DFT results

Q: What does rev-vdW-DF2 give for SF4(ads) on clean Cu(111) (adsorbed without dissociation, 1.14/nm²)?
A: The shortest interfacial S-Cu bond, adsorbate S to substrate Cu is 2.50 angstrom.